DFT results

DFT (r2SCAN) predicts that CaMg2Sb2 (space group P-3m1) has a ΔEf of -0.89 eV/atom.

r2SCAN with spin-orbit coupling predicts that zinc indium telluride (space group I-4) has an energy separation between the valence-band maximum and the split-off band in r2SCAN of 0.808 eV, a r2SCAN spin splitting at the valence band maximum of 2 meV, a r2SCAN-calculated Rashba SOC parameter α of the VB edge of 0.21 eV Å, a CBM spin splitting (r2SCAN) of 2 meV and an αR (CBM, r2SCAN) of 0.28 eV Å.